Simulation summary

formula	symmetry	case	method	remark	result
tungsten carbide	P-6m2, No. 187	substitutional manganese on the carbon site	RPBE on r2SCAN geometries	not checked against measurements	defect formation energy of dissolved Mn, carbon chemical potential from diamond, Mn from its bulk 5.18 eV
Mo/InSe monolayer with one upper-face Se monovacancy (one Mo atom, no substrate)	-	-	RPBE on r2SCAN+rVV10 geometries	not checked against measurements; the highest hop lies on one face, not in the crossing; leaving the opening costs more	energy barrier for passing through the monolayer from its lowest-energy site 3.00 eV
Rh/GaSe monolayer with one upper-face Se monovacancy (one Rh atom, no substrate)	-	adsorbed from above	r2SCAN+rVV10	this method missed its lab check	height relative to the layer mid-plane (negative below) 2.37 angstrom
alpha-aluminium oxide	R-3c, No. 167	substitutional vanadium on the aluminum site	HSE06	this method missed its lab check on levels	zero-phonon line energy E_ZPL for capture of a hole by the defect with charge -1 5.09 eV; Franck–Condon relaxation energy on hole trapping by the -1 charge state 1.10 eV; mean phonon energy ħω for hole capture at q = -1 93 meV; lower bound on the HR factor for hole capture at charge -1 11.9; classical barrier height Eb for nonradiative h⁺ capture at q = -1 3.61 eV; vertical emission energy for radiative hole capture by the -1 state 3.99 eV